[r²SCAN] FeMgO2 (space group Pmmm): net magnetization = 0.00 Bohr magnetons per atom
[PBEsol] Al6CuRh5 (space group Cmmm): atomic volume = 13.1 Å3/atom
[PBEsol] ZnGa2SnO6 (space group R3), +2% uniaxial strain along [11-20]: calculated bandgap energy = 1.64 eV
[r²SCAN] Zn3Pb2S4Se (space group R3m): calculated bandgap energy = 0.16 eV
[HSE06] SnMg2Si2O8 (space group C2/m): calculated lowest direct band-gap energy E_dir = 5.842 eV, hole effective mass (harmonic mean over directions) = 2.757 m_0
[LDA] CuSbN2 (space group I-42d): calculated bandgap energy = 0.00 eV
[r²SCAN] CrN (space group P-6m2): formation enthalpy = -0.47 eV/atom; vs observed: CrN (Fm-3m): formation enthalpy -117 kJ/mol (298 K)
[LDA] Ni5Ba6Se15 (space group R32): density of electronic states g(E) within roughly 0.4 eV on either side of the Fermi level = 0.689 states/eV per atom
[HSE06] CuSiP2 (space group I-42d), -3.6% uniaxial strain along [100]: calculated bandgap energy = 0.00 eV
[HSE06+D3(BJ)] C8H6BrN3O2 (space group P-1), at 4 GPa: calculated bandgap energy = 3.36 eV
[r²SCAN] Zn3Hg3Se4Te2 (space group P3m1), -4.5% uniaxial strain along [0001]: energy relative to the unstrained structure = 13.00 meV atom⁻¹, σ (uniaxial, tension positive) = -3.150 GPa
[PET-OMat-S+D3(BJ) (machine-learned potential)] KRbBrI (space group P4/mmm), -1.6% biaxial strain in the (110) plane: energy relative to the unstrained structure = 2.547 meV atom⁻¹, average in-plane normal stress (+ tensile, − compressive) = -0.636 GPa
[r²SCAN] MgIr2Sc4 (space group R-3m), on the lattice of Sc4Ir2Zn: density of electronic states g(E) within roughly 0.2 eV on either side of the Fermi level = 0.795 states/eV per atom
[PBEsol] Nb9AsO25 (space group P4/n), -1.5% uniaxial strain along [110]: electron band mass = 0.93 m_0
[r²SCAN] Al3Ni (space group Pmmm), -1.6% biaxial strain in the (001) plane: softest optical mode frequency at q = 0 (negative if unstable) = 147.2 cm-1
[r²SCAN] KPH (space group P1): Debye characteristic temperature from elastic data = 205.2 K
[MACE-MPA-0 (machine-learned potential)] BaCuSO6 (space group P312) (remark: without LO-TO splitting): highest optical phonon frequency at Γ = 650 cm-1
[HISS+SOC] AtBr2Cl (space group Cmc21): calculated bandgap energy = 2.54 eV
[PBEsol] Fe5Ge (space group P-3m1), no spin: a-axis lattice constant = 3.888 Å, c-axis length = 4.849 Å, ρ_calc = 9.205 g/cc, mean nearest-neighbour distance = 2.319 Å
[LDA] Li2GeS3 (space group Imm2) (remark: doubtful: it includes the strain energy of another functional's geometry): formation enthalpy = -0.97 eV/atom
[PBEsol] Ag4Ni2PtCo (space group I4mm): net magnetization = 0.32 Bohr magnetons per atom
[r²SCAN] Hf2CaBa3O8 (space group P-3m1) (remark: doubtful): hole effective mass (harmonic mean over directions) = 1.884 m_0
[SCAN+rVV10] PdCr3 (space group Pm-3n), on the lattice of V3Pd (remark: doubtful): density of electronic states g(E) within roughly 0.2 eV on either side of the Fermi level = 0.709 states/eV per atom
[DD-r²SCANH] Mg2SeS (space group P-4m2), -2% uniaxial strain along [100]: calculated bandgap energy = 4.65 eV